Computed values

According to r2SCAN with HSE06 band edges, the zirconium/InAlAs₂(110) interface (remark: this method failed a lab check: a barrier's change between two contacts on one III–V crystal; this method failed a lab check: a barrier's change between two nitrides or other such compounds on Si or Ge) has a Φ_Bn of 0.355 eV and a Φ_Bp of 1.01 eV.
According to r2SCAN+rVV10 with HSE06 band edges, cubic strontium titanate (110)/orthorhombic ZrGeTe₄(010) has a ΔE_v (SrTiO₃ relative to ZrGeTe₄) of -2.20 eV and a ΔE_c (SrTiO₃ relative to ZrGeTe₄) of 0.499 eV.
According to r2SCAN+rVV10, cubic cadmium oxide (100)/cubic copper niobium sulfide (100) has a shortest nearest-neighbor distance across the interface of 1.84 Å.
According to r2SCAN+rVV10, cubic lithium(100)/orthorhombic chrome carbide (001) has a work of separation (WoS) of 2.17 J m-2, a shortest nearest-neighbor distance across the interface of 2.03 Å and a contact potential difference (CPD) of -1.20 eV.
According to r2SCAN+rVV10, a Cu₃Au(111)/tantalum hemicarbide (011̄2) stack has an interfacial cleavage energy of 3.60 J m-2, a work of adhesion (limited to the metal's work of cohesion) of 3.26 J m-2, an equilibrium wetting angle θ_eq of 0 deg and an interfacial spacing d of 1.79 Å.
According to r2SCAN+rVV10, a ruthenium(0001)/yttrium tantalate (010) stack (remark: this method failed a lab check: a work of adhesion's change between two substrates) has an interfacial cleavage energy of 0.990 J m-2, a work of adhesion (limited to the metal's work of cohesion) of 0.986 J m-2 and an equilibrium wetting angle θ_eq of 134 deg.
According to r2SCAN+rVV10, Pbca HfO2(011) on P-3m1 Cs2PtC2(10-10) has a work of separation (WoS) of 0.724 J m-2, a shortest nearest-neighbor distance across the interface of 2.78 Å and a potential step due to the interface dipole of 2.51 eV.
At the r2SCAN meta-GGA level, CdGa₂SnAs₄ [I4̄] shows a magnetic moment of 0.00 μB/atom.
According to r2SCAN+rVV10, hexagonal molybdenum disulfide (0001)/tetragonal Sr₃Ti₂O₇(001), coincidence cell 2 has a work of separation (WoS) of 0.456 J m-2, a shortest nearest-neighbor distance across the interface of 3.19 Å and a potential step due to the interface dipole of 0.660 eV.
According to HSE06 + spin-orbit coupling, the GaAs₀.₆₂₅P₀.₃₇₅/gallium arsenide heterojunction, pseudomorphic on GaAs(001) has a ΔE_c (GaAs relative to GaAs₀.₆₂₅P₀.₃₇₅) of -0.199 eV, a ΔE_v (GaAs₀.₆₂₅P₀.₃₇₅ relative to GaAs) of -0.102 eV, a calculated bandgap of GaAs₀.₆₂₅P₀.₃₇₅ of 1.61 eV and a calculated bandgap of GaAs of 1.30 eV.
According to HSE06 + spin-orbit coupling, the germanium/Si₀.₃₄₃₇₅Ge₀.₅₃₁₂₅Sn₀.₁₂₅ heterojunction, pseudomorphic on Si₀.₁₈₇₅Ge₀.₈₁₂₅(110) has a ΔE_c (Si₀.₃₄₃₇₅Ge₀.₅₃₁₂₅Sn₀.₁₂₅ relative to Ge) of -0.106 eV, a ΔE_v (Ge relative to Si₀.₃₄₃₇₅Ge₀.₅₃₁₂₅Sn₀.₁₂₅) of 0.0919 eV, a calculated bandgap of Ge of 0.662 eV and a calculated bandgap of Si₀.₃₄₃₇₅Ge₀.₅₃₁₂₅Sn₀.₁₂₅ of 0.648 eV.
At the r2SCAN+rVV10 with HSE06 band edges level, cubic lead telluride (100)/cubic lead fluoride (110) shows a ΔE_v (PbTe relative to PbF₂) of 3.02 eV and a ΔE_c (PbTe relative to PbF₂) of -2.02 eV.